Calculated properties

compound; symmetry; case; method; result
YFe₁₁Si; P4/nmm, #129; -; DFT-r2SCAN; "weighted surface energy of the Wulff shape 1.34 J/m^2; area fraction of the dominant facet family in the Wulff shape 57 %; ECS flatness 2.51; Wulff shape elongation 1; energy of formation of a 5 nm nanocrystal 0.060 eV atom⁻¹"
Li₂MgTi₃O₈; P4₃32, #212; -; DFT-r2SCAN; "weighted surface energy of the Wulff shape 1.09 J/m^2; ECS flatness 1; Wulff shape elongation 1; sphericity Ψ of the equilibrium particle shape 0.95; energy of formation of a 5 nm nanocrystal -2.997 eV atom⁻¹"
wadeite-type Rb₂HfSi₃O₉; -; -; DFT-r2SCAN; "weighted surface energy of the Wulff shape 1.03 J/m^2; ECS flatness 1; Wulff shape elongation 1.81; energy of formation of a 5 nm nanocrystal -2.958 eV atom⁻¹"
Cs₂S₈O₂₅; P-1, #2; -; r2SCAN+rVV10; "weighted surface energy of the Wulff shape 0.14 J/m^2; area fraction of the dominant facet family in the Wulff shape 27 %; ECS flatness 1.14; Wulff shape elongation 1.35; sphericity Ψ of the equilibrium particle shape 0.85; energy of formation of a 5 nm nanocrystal -1.369 eV atom⁻¹"
ZrSn₃O₈; P2₁2₁2, #18; -; DFT-PBEsol; "weighted surface energy of the Wulff shape 1.34 J/m^2; area fraction of the dominant facet family in the Wulff shape 51 %; ECS flatness 1.11; Wulff shape elongation 1.02; sphericity Ψ of the equilibrium particle shape 0.94; energy of formation of a 5 nm nanocrystal -2.010 eV atom⁻¹"
Tl₂TiF₆; P-3m1, #164; -; DFT-r2SCAN; "weighted surface energy of the Wulff shape 0.16 J/m^2; area fraction of the dominant facet family in the Wulff shape 47 %; ECS flatness 1.07; Wulff shape elongation 1; sphericity Ψ of the equilibrium particle shape 0.91; energy of formation of a 5 nm nanocrystal -2.978 eV atom⁻¹"
LiNb2O4H; R-3m; -; DFT-r2SCAN; "weighted surface energy of the Wulff shape 1.06 J/m^2; area fraction of the dominant facet family in the Wulff shape 57 %; ECS flatness 2.53; Wulff shape elongation 1; energy of formation of a 5 nm nanocrystal -2.226 eV atom⁻¹"
AcTaO4; C2/c; -; DFT-r2SCAN; "weighted surface energy of the Wulff shape 0.92 J/m^2; area fraction of the dominant facet family in the Wulff shape 28 %; ECS flatness 1.44; Wulff shape elongation 1.01; sphericity Ψ of the equilibrium particle shape 0.91; energy of formation of a 5 nm nanocrystal -3.400 eV atom⁻¹"
ordered LaY₂Ni₂CuSi₅Se₀.₂₅S₀.₇₅; Fmm2, #42; -; DFT-r2SCAN; "weighted surface energy of the Wulff shape 0.61 J/m^2; area fraction of the dominant facet family in the Wulff shape 68 %; ECS flatness 4.14; Wulff shape elongation 1.04; sphericity Ψ of the equilibrium particle shape 0.66; energy of formation of a 5 nm nanocrystal -0.868 eV atom⁻¹"
Mg₁₆O₁₅; Pmmm, #47; -; DFT-r2SCAN; "weighted surface energy of the Wulff shape 0.32 J/m^2; area fraction of the dominant facet family in the Wulff shape 79 %; ECS flatness 7.68; Wulff shape elongation 1.01; sphericity Ψ of the equilibrium particle shape 0.49; energy of formation of a 5 nm nanocrystal -2.697 eV atom⁻¹"
RbBa₄Nb₁₃O₂₂; I4mm, #107; -; DFT-r2SCAN; "weighted surface energy of the Wulff shape 0.64 J/m^2; area fraction of the dominant facet family in the Wulff shape 66 %; ECS flatness 3.98; energy of formation of a 5 nm nanocrystal -2.592 eV atom⁻¹"
scandium(III) sulfide; Fddd, #70; -; DFT-r2SCAN; "weighted surface energy of the Wulff shape 0.57 J/m^2; area fraction of the dominant facet family in the Wulff shape 51 %; ECS flatness 1.12; Wulff shape elongation 1.06; sphericity Ψ of the equilibrium particle shape 0.83; energy of formation of a 5 nm nanocrystal -2.089 eV atom⁻¹"
CsSe3S3; P-1; -; r2SCAN+rVV10; "weighted surface energy of the Wulff shape 0.19 J/m^2; ECS flatness 1.18; Wulff shape elongation 1.11; energy of formation of a 5 nm nanocrystal -0.280 eV atom⁻¹"
AcNbO₄; I4₁/a, #88; -; DFT-r2SCAN; "weighted surface energy of the Wulff shape 0.93 J/m^2; area fraction of the dominant facet family in the Wulff shape 34 %; ECS flatness 1.3; Wulff shape elongation 1; sphericity Ψ of the equilibrium particle shape 0.93; energy of formation of a 5 nm nanocrystal -3.319 eV atom⁻¹"
Ti₂SnO₆; P321, #150; -; DFT-r2SCAN; "weighted surface energy of the Wulff shape 1.18 J/m^2; area fraction of the dominant facet family in the Wulff shape 66 %; ECS flatness 1.09; Wulff shape elongation 1; sphericity Ψ of the equilibrium particle shape 0.94; energy of formation of a 5 nm nanocrystal -2.710 eV atom⁻¹"
CsBeSi₃P₅; C2/c, #15; -; DFT-r2SCAN; "weighted surface energy of the Wulff shape 0.48 J/m^2; area fraction of the dominant facet family in the Wulff shape 62 %; ECS flatness 2.97; Wulff shape elongation 1.09; sphericity Ψ of the equilibrium particle shape 0.72; energy of formation of a 5 nm nanocrystal -0.339 eV atom⁻¹"
Y₃Ge₂Te; Pmmn, #59; -; DFT-r2SCAN; "weighted surface energy of the Wulff shape 0.41 J/m^2; area fraction of the dominant facet family in the Wulff shape 64 %; ECS flatness 3.69; Wulff shape elongation 1.04; sphericity Ψ of the equilibrium particle shape 0.67; energy of formation of a 5 nm nanocrystal -1.060 eV atom⁻¹"
Rb₂SrTi₂O₆; I4/mmm, #139; -; DFT-r2SCAN; "weighted surface energy of the Wulff shape 0.28 J/m^2; area fraction of the dominant facet family in the Wulff shape 66 %; ECS flatness 3.64; Wulff shape elongation 1; sphericity Ψ of the equilibrium particle shape 0.68; energy of formation of a 5 nm nanocrystal -2.892 eV atom⁻¹"
orthorhombic antiperovskite Ba₃GeO; -; -; DFT-PBEsol; "weighted surface energy of the Wulff shape 0.49 J/m^2; area fraction of the dominant facet family in the Wulff shape 60 %; ECS flatness 1.05; Wulff shape elongation 1.03; sphericity Ψ of the equilibrium particle shape 0.92; energy of formation of a 5 nm nanocrystal -1.276 eV atom⁻¹"
Fe6GaSb3; P63/m; -; DFT-r2SCAN; "weighted surface energy of the Wulff shape 0.61 J/m^2; ECS flatness 1; Wulff shape elongation 2.06; sphericity Ψ of the equilibrium particle shape 0.86; energy of formation of a 5 nm nanocrystal 0.171 eV atom⁻¹"
KGaS2; I-42d; face: (0 0 1); r2SCAN+rVV10; "weighted surface energy of the Wulff shape 0.54 J/m^2; area fraction of the dominant facet family in the Wulff shape 39 %; ECS flatness 1; Wulff shape elongation 1.14; sphericity Ψ of the equilibrium particle shape 0.94; energy of formation of a 5 nm nanocrystal -1.090 eV atom⁻¹"
Ba₄Ge₃O₁₀; C2/c, #15; face: (1 1 4); DFT-r2SCAN; "weighted surface energy of the Wulff shape 0.60 J/m^2; area fraction of the dominant facet family in the Wulff shape 31 %; ECS flatness 1.34; Wulff shape elongation 1.05; sphericity Ψ of the equilibrium particle shape 0.88; energy of formation of a 5 nm nanocrystal -2.465 eV atom⁻¹"
AcPd5Si; P4/mmm; -; DFT-r2SCAN; "weighted surface energy of the Wulff shape 1.18 J/m^2; area fraction of the dominant facet family in the Wulff shape 23 %; ECS flatness 1; Wulff shape elongation 1.08; sphericity Ψ of the equilibrium particle shape 0.97; energy of formation of a 5 nm nanocrystal -0.525 eV atom⁻¹"
Nb₄W₅; Im-3m, #229; face: (4 3 1); DFT-r2SCAN; "weighted surface energy of the Wulff shape 2.92 J/m^2; ECS flatness 1; Wulff shape elongation 1; sphericity Ψ of the equilibrium particle shape 0.94; energy of formation of a 5 nm nanocrystal 0.347 eV atom⁻¹"
ordered Zn₂PBr₀.₅Cl₀.₅; I-42m, #121; face: (0 0 1); r2SCAN+rVV10; "weighted surface energy of the Wulff shape 0.59 J/m^2; area fraction of the dominant facet family in the Wulff shape 33 %; ECS flatness 1.51; Wulff shape elongation 1; sphericity Ψ of the equilibrium particle shape 0.93; energy of formation of a 5 nm nanocrystal -0.492 eV atom⁻¹"
Ni2SnBr6; P-31c; -; r2SCAN+rVV10; "weighted surface energy of the Wulff shape 0.24 J/m^2; area fraction of the dominant facet family in the Wulff shape 55 %; ECS flatness 1; Wulff shape elongation 1.66; sphericity Ψ of the equilibrium particle shape 0.90; energy of formation of a 5 nm nanocrystal -0.604 eV atom⁻¹"
Sc₂CI; P6₃/mmc, #194; face: (0 0 1); r2SCAN+rVV10; "weighted surface energy of the Wulff shape 0.81 J/m^2; area fraction of the dominant facet family in the Wulff shape 42 %; ECS flatness 2.15; Wulff shape elongation 1; sphericity Ψ of the equilibrium particle shape 0.86; energy of formation of a 5 nm nanocrystal -0.802 eV atom⁻¹"
TiTaC2; R-3m; -; DFT-r2SCAN; "weighted surface energy of the Wulff shape 1.70 J/m^2; area fraction of the dominant facet family in the Wulff shape 100 %; ECS flatness 1; Wulff shape elongation 1; sphericity Ψ of the equilibrium particle shape 0.81; energy of formation of a 5 nm nanocrystal -0.728 eV atom⁻¹"
Sr₃Sc₄Zn₁₀; P-6m2, #187; -; r2SCAN+rVV10; "weighted surface energy of the Wulff shape 0.76 J/m^2; area fraction of the dominant facet family in the Wulff shape 58 %; ECS flatness 2.79; Wulff shape elongation 1; sphericity Ψ of the equilibrium particle shape 0.77; energy of formation of a 5 nm nanocrystal -0.173 eV atom⁻¹"
Hf3O5(TeO3); P-3; -; DFT-r2SCAN; "weighted surface energy of the Wulff shape 0.39 J/m^2; area fraction of the dominant facet family in the Wulff shape 70 %; ECS flatness 4.55; Wulff shape elongation 1; sphericity Ψ of the equilibrium particle shape 0.61; energy of formation of a 5 nm nanocrystal -3.025 eV atom⁻¹"
RePt2; P-3m1; face: (0 0 1); r2SCAN+rVV10; "weighted surface energy of the Wulff shape 2.40 J/m^2; area fraction of the dominant facet family in the Wulff shape 28 %; ECS flatness 1.1; Wulff shape elongation 1; sphericity Ψ of the equilibrium particle shape 0.92; energy of formation of a 5 nm nanocrystal 0.222 eV atom⁻¹"
Hf₃ZrC₃N; Pm-3m, #221; -; DFT-r2SCAN; "weighted surface energy of the Wulff shape 1.73 J/m^2; area fraction of the dominant facet family in the Wulff shape 100 %; ECS flatness 1; Wulff shape elongation 1; sphericity Ψ of the equilibrium particle shape 0.81; energy of formation of a 5 nm nanocrystal -1.121 eV atom⁻¹"